DFT results

r2SCAN+rVV10 gives KCo$_{2}$N$_{2}$ (space group I4/mcm, #140) a b-axis plasma frequency of 2.73 eV, a plasma frequency ω$_{p}$ along c of 0.11 eV and a plasma frequency maximized over polarization directions of 2.73 eV.